LAK run on Mo3Nb2 in I4/mmm finished: density of states N(E) averaged over approximately EF ± 0.2 eV = 0.525 states/eV per atom